DFT results

Within vdW-DF3-opt1, NbF4 (I4/mmm) (+2% biaxial strain in the (001) plane) is found to have a calculated band gap of 0.00 eV.
Within EAM (force field), Ni8Pt2Fe (C2/m) is found to have a bulk modulus B of 187 GPa.
SrO3 (P-421m) was studied in LDA (remark: doubtful: it includes the strain energy of another functional's geometry), where its ΔH_f equals -1.69 eV atom⁻¹.
Within LDA, HgCd2BeMg2Se6 (Pm) is found to have an electron effective mass m* of 0.11 m_0.